* Al2B3N5 [No. 119], at 5 GPa: DFT-HSE06 calculated band gap 3.74 eV
* MgYPd2 [No. 225]: DFT-r2SCAN (remark: without LO-TO splitting) top optical phonon 233 cm-1
* Sr3PtO4 [I4/mmm]: DFT (LDA) (remark: doubtful: it includes the strain energy of another functional's geometry) energy of formation -2.65 eV/atom
* stannite-type Cu2CdGeTe4: MS2 (remark: doubtful: it includes the strain energy of another functional's geometry) energy of formation -0.14 eV/atom